Task: estimate the MACE-MPA-0 (machine-learned potential) result for MnCu2Ga [P4/mmm] (remark: not the ground state).
Answer: ΔE_f -0.1 eV per atom